Simulation summary

| Crystal | Theory | Defect relaxation energy for the first captured electron [eV] | E_opt of the first trapped electron [eV] |
|---|---|---|---|
| fourfold vacancy beside Sc in HfO2 at Δμ(O) = −2 eV | r2SCAN (Freysoldt) | 1.09 | 2.93 |